{"compound": "B substituting for one Si atom at a depth of 5.4 Å in Sc-terminated ScSi(010)", "system": "axes c < a < b", "method": "BEEF-vdW on rescaled rev-vdW-DF2 geometries", "remark": "the same calculation in rev-vdW-DF2 missed its lab check on pure metals; run without spin, though it may be magnetic", "formation energy of substitutional B at the Si site relative to BH3(g) − 3/2 H2(g) and Si(s) [eV]": 0.06}
{"compound": "Ga_Rh in RhAl(110) (Al/Rh-terminated, site depth 0.2 Å)", "method": "rev-vdW-DF2", "remark": "this method missed its lab check on pure metals", "formation energy of substitutional Ga at the Rh site relative to GaH3(g) − 3/2 H2(g) and Rh(s) [eV]": -0.54, "E_segr from a like site at 4.3 Å depth to this site (negative if exothermic) [eV]": -2.06}
{"compound": "Ru(0001) with one Ru atom 4.2 Å below the surface replaced by Zn", "method": "r²SCAN+rVV10 on rescaled rev-vdW-DF2 geometries", "remark": "the same calculation in rev-vdW-DF2 missed its lab check on pure metals", "substitution energy of Zn for Ru relative to bulk Zn and bulk Ru [eV]": 0.41}
{"compound": "Al in place of one W atom 5.1 Å below the Si-terminated tetragonal WSi2(112) surface", "method": "RPBE on rescaled rev-vdW-DF2 geometries", "remark": "the same calculation in rev-vdW-DF2 missed its lab check on pure metals", "substitution energy of Al for W relative to bulk Al and bulk W [eV]": 2.17}
{"compound": "TiSi(210) slab with one F atom substituted at the Si site 0.7 Å below its Si/Ti-terminated surface", "system": "axes b < c < a, F relaxes off the site", "method": "BEEF-vdW on rescaled rev-vdW-DF2 geometries", "remark": "the same calculation in rev-vdW-DF2 missed its lab check on pure metals", "energy to replace one silicon atom with fluorine, referred to gaseous HF less half a molecule of H2 and to solid silicon [eV]": 0.44, "E_segr from a like site at 5.0 Å depth to this site (negative if exothermic) [eV]": -1.12}
{"compound": "Mo(111) with one Mo atom 5.2 Å below the surface replaced by Al", "method": "rev-vdW-DF2", "remark": "this method missed its lab check on pure metals", "substitution energy of Al for Mo relative to bulk Al and bulk Mo [eV]": -0.08}
{"compound": "C_Ti in Ti5Si3(0001) (Si/Ti-terminated, site depth 1.1 Å)", "system": "C moves off-site on relaxation", "method": "RPBE on rescaled rev-vdW-DF2 geometries", "remark": "the same calculation in rev-vdW-DF2 missed its lab check on pure metals", "ΔEf(C_Ti) vs. CH4(g) − 2 H2(g) and solid Ti [eV]": 5.53, "E_segr from a like site at 3.8 Å depth to this site (negative if exothermic) [eV]": 0.07}
{"compound": "single B-for-Al substitution in the terminating Al plane of Al3Ta(110)", "method": "BEEF-vdW on rescaled rev-vdW-DF2 geometries", "remark": "the same calculation in rev-vdW-DF2 missed its lab check on pure metals", "formation energy of substitutional B at the Al site relative to BH3(g) − 3/2 H2(g) and Al(s) [eV]": 0.52, "E_segr from a like site at 5.3 Å depth to this site (negative if exothermic) [eV]": -0.86}
{"compound": "N in place of one Si atom 5.1 Å below the Si-terminated PtSi(011) surface", "system": "axes b < a < c, N relaxes off the site", "method": "rev-vdW-DF2", "remark": "this method missed its lab check on pure metals; a whole plane shifted sideways, so it may depend on the slab's size", "formation energy of substitutional N at the Si site relative to NH3(g) − 3/2 H2(g) and Si(s) [eV]": 3.40}
{"compound": "substitutional Mo at the Si site 2.6 Å below the Si-terminated (011) surface of MnP-type RhSi", "system": "b < a < c setting", "method": "r²SCAN+rVV10 on rescaled rev-vdW-DF2 geometries", "remark": "the same calculation in rev-vdW-DF2 missed its lab check on pure metals", "substitution energy of Mo for Si relative to bulk Mo and bulk Si [eV]": 2.99}
{"compound": "Pt_Si in NiSi(111) (Ni/Si-terminated, site depth 0.3 Å)", "system": "b < a < c setting", "method": "RPBE on rescaled rev-vdW-DF2 geometries", "remark": "the same calculation in rev-vdW-DF2 missed its lab check on pure metals", "substitution energy of Pt for Si relative to bulk Pt and bulk Si [eV]": 0.40, "E_segr from a like site at 4.9 Å depth to this site (negative if exothermic) [eV]": -0.84}
{"compound": "Pt substituting for one Si atom at a depth of 0.4 Å in Si-terminated TaSi2(10-12)", "method": "RPBE on rescaled rev-vdW-DF2 geometries", "remark": "the same calculation in rev-vdW-DF2 missed its lab check on pure metals", "substitution energy of Pt for Si relative to bulk Pt and bulk Si [eV]": 0.22, "E_segr from a like site at 4.2 Å depth to this site (negative if exothermic) [eV]": -0.64}
{"compound": "Zn in place of one Mo atom 4.1 Å below the Si-terminated Mo3Si(110) surface", "method": "r²SCAN+rVV10 on rescaled rev-vdW-DF2 geometries", "remark": "the same calculation in rev-vdW-DF2 missed its lab check on pure metals", "substitution energy of Zn for Mo relative to bulk Zn and bulk Mo [eV]": 1.72}
{"compound": "NiAl(110) slab with one Hf atom substituted at the Al site 2.1 Å below its Al/Ni-terminated surface", "method": "BEEF-vdW on rescaled rev-vdW-DF2 geometries", "remark": "the same calculation in rev-vdW-DF2 missed its lab check on pure metals", "substitution energy of Hf for Al relative to bulk Hf and bulk Al [eV]": 0.56, "E_segr from a like site at 4.2 Å depth to this site (negative if exothermic) [eV]": -0.25}
{"compound": "Pd(111) with one Pd atom 2.3 Å below the surface replaced by Mo", "method": "rev-vdW-DF2", "remark": "this method missed its lab check on pure metals", "substitution energy of Mo for Pd relative to bulk Mo and bulk Pd [eV]": -1.45, "E_segr from a like site at 4.5 Å depth to this site (negative if exothermic) [eV]": -0.18}
{"compound": "Al in place of one N atom in the top plane of the N-terminated ε-TaN(10-11) surface", "system": "Al moves off-site on relaxation", "method": "rev-vdW-DF2", "remark": "this method missed its lab check on pure metals; metastable, as the impurity lies lower away from the site", "substitution energy (Al taken from solid Al, N returned to gaseous NH3 minus 3/2 H2) [eV]": 2.03, "E_segr from a like site at 4.8 Å depth to this site (negative if exothermic) [eV]": -6.09}
{"compound": "Mo in place of one Ni atom 0.7 Å below the Si-terminated NiSi2(111) surface", "method": "RPBE on rescaled rev-vdW-DF2 geometries", "remark": "the same calculation in rev-vdW-DF2 missed its lab check on pure metals", "substitution energy of Mo for Ni relative to solid Mo and ferromagnetic bulk Ni [eV]": 1.49, "E_segr from a like site at 3.8 Å depth to this site (negative if exothermic) [eV]": -0.30}
{"compound": "single Mg-for-Ti substitution 1.0 Å under the terminating Si plane of C54 TiSi2(111)", "system": "cell edges a₀ < b₀ < c₀", "method": "BEEF-vdW on rescaled rev-vdW-DF2 geometries", "remark": "the same calculation in rev-vdW-DF2 missed its lab check on pure metals; the clean surface is partly reconstructed", "substitution energy of Mg for Ti relative to bulk Mg and bulk Ti [eV]": 1.76, "E_segr from a like site at 4.7 Å depth to this site (negative if exothermic) [eV]": -1.09}
{"compound": "single Cu-for-Al substitution in the terminating Al plane of RuAl(100)", "method": "rev-vdW-DF2", "remark": "this method missed its lab check on pure metals", "substitution energy of Cu for Al relative to bulk Cu and bulk Al [eV]": 1.37, "E_segr from a like site at 5.8 Å depth to this site (negative if exothermic) [eV]": -0.94}
{"compound": "single Nb-for-Si substitution in the terminating Si plane of CoSi2(111)", "system": "Nb moves off-site on relaxation", "method": "BEEF-vdW on rescaled rev-vdW-DF2 geometries", "remark": "the same calculation in rev-vdW-DF2 missed its lab check on pure metals; the thin clean slab is slightly more stable with its upper planes slid", "substitution energy of Nb for Si relative to bulk Nb and bulk Si [eV]": 0.58, "E_segr from a like site at 6.1 Å depth to this site (negative if exothermic) [eV]": 0.08}
{"compound": "Mg_Co in FM Co(0001) (site depth 1.9 Å)", "method": "rev-vdW-DF2", "remark": "this method missed its lab check on pure metals", "substitution energy of Mg for Co relative to solid Mg and ferromagnetic bulk Co [eV]": 0.77, "E_segr from a like site at 4.0 Å depth to this site (negative if exothermic) [eV]": 0.04}
{"compound": "Hf in place of one W atom 2.2 Å below the W(110) surface", "method": "r²SCAN+rVV10 on rescaled rev-vdW-DF2 geometries", "remark": "the same calculation in rev-vdW-DF2 missed its lab check on pure metals", "substitution energy of Hf for W relative to bulk Hf and bulk W [eV]": -0.21, "E_segr from a like site at 4.4 Å depth to this site (negative if exothermic) [eV]": 0.08}
{"compound": "Co/Si-terminated CoSi(100) slab with In substituted for one of its top-layer Si atoms", "method": "BEEF-vdW on rescaled rev-vdW-DF2 geometries", "remark": "the same calculation in rev-vdW-DF2 missed its lab check on pure metals; the clean slab may be magnetic", "formation energy of substitutional In at the Si site relative to InH3(g) − 3/2 H2(g) and Si(s) [eV]": -1.32}
{"compound": "Ti in place of one Ni atom in the top plane of the Ni-terminated δ-Ni2Si(100) surface", "system": "axes b < a < c", "method": "BEEF-vdW on rescaled rev-vdW-DF2 geometries", "remark": "the same calculation in rev-vdW-DF2 missed its lab check on pure metals; the clean slab may be magnetic", "substitution energy of Ti for Ni relative to solid Ti and ferromagnetic bulk Ni [eV]": 0.11}
{"compound": "Ti in place of one Co atom 4.1 Å below the Al/Co-terminated CoAl(110) surface", "method": "rev-vdW-DF2", "remark": "this method missed its lab check on pure metals", "substitution energy of Ti for Co relative to solid Ti and ferromagnetic bulk Co [eV]": 1.65}
{"compound": "Al/Ir-terminated IrAl(110) with one outermost Al atom replaced by I", "system": "I moves off-site on relaxation", "method": "RPBE on rescaled rev-vdW-DF2 geometries", "remark": "the same calculation in rev-vdW-DF2 missed its lab check on pure metals", "energy to replace one aluminum atom with iodine, referred to gaseous HI less half a molecule of H2 and to solid aluminum [eV]": 1.60, "E_segr from a like site at 4.4 Å depth to this site (negative if exothermic) [eV]": -6.08}
{"compound": "copper replacing one host atom in the outermost plane of the aluminum (111) surface", "method": "RPBE on rescaled rev-vdW-DF2 geometries", "remark": "the same calculation in rev-vdW-DF2 missed its lab check on pure metals", "substitution energy of Cu for Al relative to bulk Cu and bulk Al [eV]": -0.08, "E_segr from a like site at 4.7 Å depth to this site (negative if exothermic) [eV]": 0.02}
{"compound": "Rh(110) with one Rh atom 5.2 Å below the surface replaced by W", "method": "BEEF-vdW on rescaled rev-vdW-DF2 geometries", "remark": "the same calculation in rev-vdW-DF2 missed its lab check on pure metals", "substitution energy of W for Rh relative to bulk W and bulk Rh [eV]": -1.05}
{"compound": "Ge-doped stepped Ir(211) (one dopant atom on the Ir site 4.6 Å below the surface)", "method": "r²SCAN+rVV10 on rescaled rev-vdW-DF2 geometries", "remark": "the same calculation in rev-vdW-DF2 missed its lab check on pure metals", "substitution energy of Ge for Ir relative to bulk Ge and bulk Ir [eV]": 0.52}
{"compound": "Mo on Ta's site in amorphous Cu50Ta50", "system": "mean over sites", "method": "PBEsol on r²SCAN geometries", "remark": "not checked against measurements; a learned potential made the glass; only 2 sites gave a value", "substitution energy relative to bulk Mo and bulk Ta [eV]": 0.07}
{"compound": "substitutional Al at the Mo site 1.7 Å below the Si-terminated (10-11) surface of hexagonal MoSi2", "system": "Al moves off-site on relaxation", "method": "rev-vdW-DF2", "remark": "this method missed its lab check on pure metals", "substitution energy of Al for Mo relative to bulk Al and bulk Mo [eV]": 1.57, "E_segr from a like site at 4.6 Å depth to this site (negative if exothermic) [eV]": -1.31}
{"compound": "I_Sc in Al3Sc(111) (Al/Sc-terminated, site depth 2.6 Å)", "system": "I moves off-site on relaxation", "method": "rev-vdW-DF2", "remark": "this method missed its lab check on pure metals; metastable, as a structure with a displaced host atom lies lower", "energy to replace one scandium atom with iodine, referred to gaseous HI less half a molecule of H2 and to solid scandium [eV]": 2.97, "E_segr from a like site at 4.9 Å depth to this site (negative if exothermic) [eV]": -2.04}